Formula, Space group, Theory, Result
C₁₈H₂₂N₂O₁₀, "P1̄, No. 2", r2SCAN+rVV10, mean Bader charge (C) 0.40 e; mean Bader charge (H) 0.36 e; mean Bader charge (O) -1.25 e; mean Bader charge (N) -1.32 e
ScMgNiCu, "F4̄3m, No. 216", r²SCAN, mean Bader charge (Sc) 1.50 e; mean Bader charge (Mg) 1.54 e; mean Bader charge (Ni) -1.62 e; mean Bader charge (Cu) -1.42 e
bismuth indate, "Pnma, No. 62", r²SCAN, mean Bader charge (Bi) 1.91 e; mean Bader charge (In) 1.96 e; mean Bader charge (O) -1.29 e
Cu₅O₄(AsO₄)₂, "P1̄, No. 2", r²SCAN, mean Bader charge (Cu) 1.37 e; mean Bader charge (As) 2.79 e; mean Bader charge (O) -1.04 e
VTeS₂, "P2/m, No. 10", r2SCAN+rVV10, mean Bader charge (V) 1.56 e; mean Bader charge (Te) 0.07 e; mean Bader charge (S) -0.81 e
BaSn4, Cmcm, r²SCAN, mean Bader charge (Ba) 1.16 e; mean Bader charge (Sn) -0.29 e
type IV KGdP₄O₁₂, -, r²SCAN, mean Bader charge (K) 0.91 e; mean Bader charge (Gd) 2.36 e; mean Bader charge (P) 3.87 e; mean Bader charge (O) -1.56 e
PuH₂I₃, "P1̄, No. 2", r2SCAN+rVV10, mean Bader charge (Pu) 1.75 e; mean Bader charge (H) -0.01 e; mean Bader charge (I) -0.58 e